Computed values

GGA-PBEsol run on cubic Ta in Im3̄m, #229, Ta-site Sc impurity at the screw dislocation (b = 1/2⟨111⟩), Burgers vector 1/2⟨111⟩, line along ⟨111⟩, one defect per 8.5 Å of line finished: distance between Sc and its closest neighboring atom in the bulk = 2.89 angstrom, net charge on the scandium atom from Löwdin population analysis, in the bulk = 0.31 e
r²SCAN run on hexagonal gallium nitride (GaN) in P6₃mc, #186, scandium on the gallium sublattice at a threading edge dislocation with b = 1/3⟨11-20⟩, Burgers vector 1/3⟨11-20⟩, line along [0001], glide plane (1-100), core structure: 8 ring, one defect per 10.4 Å of line finished: distance between scandium and its closest atom in the bulk, charge 0 = 2.06 angstrom, Löwdin atomic charge on Sc in the bulk (q = 0) = 1.21 e, relaxation volume Ω_rel in the bulk for charge state 0 = 5.7 Å3